Computed values

r2SCAN+rVV10 gives ZrOS(100) [P2_13] covered by MoN(10-10) [P6_3mc] an interface dipole (ID) of 0.33 eV.
r2SCAN gives La3NiPt2Sn3 (P-62m) a main component V_zz of the EFG tensor at Pt of 38.3 ×10²¹ V/m² and a platinum electric field gradient (EFG) asymmetry parameter of 0.00.
r2SCAN with spin–orbit coupling gives CrCo14Ni (P4/mmm) a magnetocrystalline anisotropy constant of 0.36 MJ/m³, a magnetocrystalline anisotropy (MCA) of 0.025 meV per magnetic atom, a magnetic anisotropy field H_K of 0.60 T, a magnetic hardness parameter κ of 0.45 and an upper limit of the energy product of 435 kJ/m³.
r2SCAN with spin–orbit coupling predicts that LaCrSi2 (Cmcm) has a magnetocrystalline anisotropy constant of 0.12 MJ/m³ and a magnetocrystalline anisotropy (MCA) of 0.059 meV per magnetic atom.
r2SCAN+rVV10 with HSE06 band edges gives a Gd dopant on a Hg site (GdHg) in Ag2HgSnTe2S2 (C2) (at the chemical potential limit most favorable to the defect) a defect formation enthalpy with the Fermi energy at midgap of 1.62 eV.
r2SCAN predicts that LaMg5Pt2 (Immm) has a main component V_zz of the EFG tensor at Pt of -9.03 ×10²¹ V/m² and a platinum electric field gradient (EFG) asymmetry parameter of 0.10.
r2SCAN+rVV10 gives GaPO4(0001) [P3_121] covered by Zr(0001) [P6_3/mmc] (remark: this method failed a lab check: work of separation) a work of separation of 2.72 J m-2.
r2SCAN with HSE06 band edges gives the Zn self-interstitial (Zn_{i}) in smithsonite (zinc(II) carbonate) (at the chemical potential limit most favorable to the defect) (remark: further charges may be stable) a defect formation energy of the +1 charge state for E_F at the valence band edge of 1.30 eV.
r2SCAN gives CaYAu4Zn2 (P4/mmm) a main component V_zz of the EFG tensor at Au of -1.88 ×10²¹ V/m², a gold electric field gradient (EFG) asymmetry parameter of 0.75, a magnitude of the Au quadrupole coupling constant of 24.9 MHz and a position of the highest-frequency peak in the gold NQR spectrum of 13.6 MHz.
r2SCAN gives the 193Ir Mössbauer resonance in Ni6IrPt (P4/mmm) a nuclear quadrupole splitting of Ir of -0.21 mm/s, a main component V_zz of the EFG tensor at Ir of -1.36 ×10²¹ V/m² and an iridium electric field gradient (EFG) asymmetry parameter of 0.00.
HSE06 predicts that a Cr dopant on an Al site (CrAl) in melt-quenched amorphous Zr–Al–O (18.2 at.% Zr, 18.2 at.% Al and 63.6 at.% O) (mean of the individual site values) (remark: this method failed its lab check; a learned potential made the glass) has a (2+/1+) level relative to the valence band maximum of 0.98 eV, a (2+/1+) level's depth below the conduction band minimum of 4.30 eV, a (1+/0) level relative to the valence band maximum of 1.59 eV, a (1+/0) level's depth below the conduction band minimum of 3.68 eV, a (0/1-) level relative to the valence band maximum of 3.68 eV and a (0/1-) level's depth below the conduction band minimum of 1.59 eV.
r2SCAN+rVV10 with HSE06 band edges predicts that a Gd dopant on a Cd site (GdCd) in ordered Mg0.25Cd0.75Te (I-42m) (4d position, fractional coordinates 0, 0.5, 0.25, optimal growth conditions for forming this defect) has a defect formation energy of the +1 charge state for E_F at the valence band edge of -0.03 eV and a defect formation energy of the 0 charge state for E_F at the valence band edge of 1.96 eV.
r2SCAN with spin–orbit coupling gives electrons as charge carriers in SrAlH5 (Pbcm) a S (300 K, doping 1e+21 cm⁻³) of -25 uV/K.
r2SCAN predicts that WMo6Cr (P4/mmm) has a mean spins by Hirshfeld partitioning (Cr) of 1.24 μB.
r2SCAN predicts that Ti2Au2In (P4/mbm) has a min E(other magnetic orders) − min E(altermagnetic orders) of 4.2 meV per magnetic atom.
r2SCAN+rVV10 and r2SCAN predicts that Mg2CdTeSe2 (Cmc2_1) has an effective mass of the hole polaron of 1.4 m0.